DFT results

Ni1 P2 Ti1 in Pnma was studied in r²SCAN, where its B0 equals 154 GPa. Sr8Cr7TeO32 in P1 was studied in r²SCAN, where its B0 equals 60 GPa.